Simulation summary

* Si$_{2}$H$_{6}$ on Si-terminated C54 TiSi$_{2}$(111) with 10.3 preadsorbed Cl atoms per nm², 1.36 nm² surface supercell: rev-vdW-DF2 (remark: this method missed its lab check on clean surfaces; the surface itself rearranges; the layer rearranges into a lower form than its reference; an adsorbed state may be short-lived; it may split as it lands; the layer has a lower arrangement that the search missed; may include a further rebuilding of the surface) adsorption energy (negative if bound) -0.30 eV
* the reaction CH3NCH2* → CH2NCH2* + H* on Ni/Si-terminated NiSi(111): harmonic transition-state theory on rev-vdW-DF2 (remark: this method missed its lab check on barriers) log10 of the forward rate constant in s⁻¹ (200 °C) 2.6, log10 of the forward rate constant in s⁻¹ (300 °C) 4.4, log10 of the forward rate constant in s⁻¹ (400 °C) 5.6, log10 of the backward rate constant in s⁻¹ (300 °C, per site at unit coverages) 3.1, log10 of the reaction probability per collision from the gas (300 °C) 0.0
* OH-terminated amorphous HfO$_{2}$ (6.7 OH nm⁻²), tetrakis(dimethylamido)hafnium adsorbed on a full inhibitor layer of butanethiol (bound by BuSH + OH* → C4H9S* + H2O; 3.3 per nm²), 1.19 nm² surface unit cell: HSE06-D3(BJ)//r2SCAN+rVV10 (remark: not checked against measurements; one patch of a glass that a learned potential made) molecular adsorption energy (negative if bound) -0.89 eV
* initially bare Ge(100), with buckled dimers (p(2×2)), after adsorbing 3.1 HCl per nm², 1.28 nm² cell: r2SCAN+rVV10 mean Bader charge (added H bonded to 1 Ge) -0.26 e, mean H-Ge bond length (added H bonded to 1 Ge) 1.530 Å
* the gas-phase ion-pair formation e⁻ + Ru(C4H6)(CO)3 → Ru(CO)3⁻ + 1,3-C4H6⁺ + e⁻, ligand: butadiene: r2SCAN-D4//ωB97X-D3(BJ) (remark: not checked against measurements) thermochemical threshold energy at 0 K 9.37 eV
* gaseous Si(SiH3)Cl3, name: trichloro(silyl)silane: ωB97X-D3(BJ) Si-Si distance 2.315 Å, Si-Cl distance (center to ligand) 2.038 Å, Cl-Si-Cl angle (at the central atom) 108 degrees, Cl-Si-Si angle (at the central atom) 111 degrees
* Al(N(CH$_{3}$)$_{2}$)I2/Al$_{3}$Ti(110) (Al-terminated): detailed balance with unit sticking on optB88-vdW//rev-vdW-DF2 (remark: the same calculation in rev-vdW-DF2 missed its lab check on binding energies) log10 of the desorption rate constant in s⁻¹ (200 °C) -9.3, log10 of the desorption rate constant in s⁻¹ (300 °C) -4.4, log10 of the desorption rate constant in s⁻¹ (400 °C) -1.1
* methylated amorphous SiO$_{2}$ with 2.8 × 10¹⁴ Si-CH$_{3}$/cm² and 1.4 × 10¹⁴ OH/cm² (SiOCH model), reaction O-H* + CoCp(CO)2 → O-Co(CO)2* + CpH (CoCp(CO)2 = dicarbonyl(cyclopentadienyl)cobalt), surface cell area 1.45 nm², p = 10 Pa: transition-state theory on r2SCAN+rVV10 (remark: this method missed its lab check on sticking probabilities; one patch of a glass that a learned potential made; the slab may have a lower form) Arrhenius activation energy of the reaction from the adsorbed state (250 °C) 1.73 eV, log10 of the prefactor of the reaction from the adsorbed state in s⁻¹ (250 °C) 12.6, log10 of the rate constant of the reaction from the adsorbed state in s⁻¹ (250 °C) -4.0, log10 of the reverse rate constant in s⁻¹ (250 °C) 10.6, log10 of the reaction probability per collision (250 °C) -15.9
* the gas-phase reaction SiH2Cl2 + HF → SiHFCl2 + H2: transition-state theory on CCSD(T)//PBE0-D3(BJ) (remark: not checked against measurements; the barrier from the reactants' complex may be much higher) log10 of the rate per molecule in s⁻¹ under 100 Pa of the co-reactant (200 °C) -11.9, log10 of the rate per molecule in s⁻¹ under 100 Pa of the co-reactant (300 °C) -9.2, log10 of the rate per molecule in s⁻¹ under 100 Pa of the co-reactant (400 °C) -7.3
* fluorite-type lanthanum dihydride: RPBE + Boltzmann transport with electron-phonon scattering (remark: the same calculation in r2SCAN missed its lab check on Hall coefficients for a constant mean free path; may not be converged) ordinary weak-field Hall coefficient at 295 K (negative if electron-like) -0.080 ×10⁻¹⁰ m³/C, phonon-limited Hall mobility at 295 K 0.41 cm²/(V s)
* gallia in C2/m, No. 12, β-Ga2O3 structure, b < c < a, β = 104°, uniaxial tensile stress along [100]: r²SCAN transverse strain (along [010], at 1% tensile strain) -0.3 %, transverse strain (along [010], at 2.5% tensile strain) -0.7 %, transverse strain (along [010], at 5% tensile strain) -1.4 %, transverse strain (along [010], at 7.5% tensile strain) -2.0 %, transverse strain (along [010], at 8.8% tensile strain) -2.3 %, transverse strain (along [010], at 10% tensile strain) -2.6 %
* OH-terminated amorphous Al$_{2}$O$_{3}$ (7.2 OH nm⁻²), MoCl5 adsorbed on a full inhibitor layer of methanethiol (bound by MeSH + OH* → CH3S* + H2O; 4.5 per nm²), surface cell area 1.11 nm², p = 10 Pa: transition-state theory on HSE06-D3(BJ)//r2SCAN+rVV10 (remark: not checked against measurements; one patch of a glass that a learned potential made; the slab has a lower form; with estimated vibrations) log10 of the equilibrium fractional coverage by the intact molecule, ignoring reactions (400 °C) -3.6